Computed values

formula  symmetry  system  theory  remark  result  expt.
Ga4N3As  Pmn21  neutral Ga vacancy (site 1 of 4), 32-atom cell, from the pure elements  DFT-r2SCAN  -  ΔEf 4.77 eV  -
(11-20) trigonal HgZn2S2Se surface  No. 156  film 6.0 angstroms in thickness  DFT-HSE06  -  γ_surf 0.33 J m⁻²  -
rhombohedral Y2LuAlO6  No. 148  -  DFT-HSE06  -  calculated widest band gap in the vicinity of the Fermi level 5.840 eV; calculated energy gap between occupied and unoccupied states 5.840 eV  -
bcc Na  -  -  DFT-r2SCAN  -  D(E) averaged from about 0.4 eV below to about 0.4 eV above EF 0.443 states/eV per atom; Voigt–Reuss–Hill shear modulus 2.75 GPa; Young's modulus E in the Hill approximation 7.38 GPa; elastic stiffness coefficient c11 8.45 GPa; elastic stiffness coefficient c12 7.34 GPa; elastic stiffness coefficient c44 6.74 GPa  shear modulus = 2.53 GPa, Young's modulus = 6.8 GPa (bcc), C11 = 7.59 GPa (bcc), C12 = 6.22 GPa (single crystal, 299 K, low reliability), C44 = 4.19 GPa (cubic, single crystal, 299 K)
cubic MoCu3Se4  No. 215  neutral Se antisite on the Mo site (Se(Mo)), supercell of 32 atoms  HSE03  -  D(E) averaged from about 0.4 eV below to about 0.4 eV above EF 0.566 states/eV per atom  -
(110) tetragonal ScZrRuAg surface  No. 99  film 6.7 angstroms in thickness  DFT-r2SCAN  -  vacuum work function 3.93 eV  -
GaAl3As2P2  Pm  neutral As vacancy (next to 4 Al), 32-atom cell, from the pure elements  DFT-r2SCAN  -  ΔEf 4.47 eV  -
cubic TiRhCu4  No. 216  substitutional Hf impurity at the Ti site (Hf(Ti)), substituted fraction x = 1/4  PET-OMAD-S (machine-learned potential)  -  substitutional energy -0.63 eV  -
(010) monoclinic MgPd3P surface  No. 11  film 7.8 angstroms in thickness  optB86b-vdW  -  D(E) averaged from about 0.2 eV below to about 0.2 eV above EF 0.534 states/eV per atom  -
monoclinic Bi2OS2  No. 12  -  rVV10  doubtful  mh* (harmonic average over directions) 1.799 m_0  -
Ir3Pt  P4/mmm  neutral Ir vacancy (next to 12 Ir), 48-atom cell  DFT-HSE06  -  D(E) averaged from about 0.4 eV below to about 0.4 eV above EF 0.830 states/eV per atom  -
In2AlAs3  P21  -  DD-r²SCANH  -  calculated widest band gap in the vicinity of the Fermi level 1.265 eV; calculated energy gap between occupied and unoccupied states 1.265 eV  -
tetragonal Ta2Rh  No. 140  -  optB88-vdW  -  calculated band-gap energy 0.00 eV  -
hexagonal ordered Cs0.5Rb0.5LaO2  No. 187  -  DFT-PBEsol  -  bulk modulus B0 71 GPa  -
(110) cubic PtPdCu2 surface  No. 225  film 6.3 angstroms in thickness  DFT-HSE06  -  calculated band-gap energy 0.00 eV  -
(010) orthorhombic Ag2ZnSiS4 surface  No. 31  film 13.8 angstroms in thickness  DFT-r2SCAN  -  electron affinity (EA) 3.43 eV  -